Calculated properties

LAK gives O_i in a TiN(001)/a-HfO2/TiN(001) stack with 5.2 extra O atoms/nm² (1.5 Å from the electrode's outer plane at interface 1, 8.6×10¹³ per cm²) (remark: one site in one model; includes another atom's leaving its site) a Bader electron transfer from the defect to the electrode of -1.54 and an atoms-in-molecules (AIM) net charge on the oxygen atom of -1.17 e.

r2SCAN meta-GGA gives oxygen interstitial in an molybdenum(110)/amorphous Al2O3/molybdenum(110) stack (2.1 Å from the electrode's outer plane at interface 1, 8.9×10¹³ per cm²) (remark: one site in one model) a Bader electron transfer from the defect to the electrode of -0.56, an O–Al bond length, the shortest bond of the O atom of 1.72 Å and an atoms-in-molecules (AIM) net charge on the oxygen atom of -1.64 e.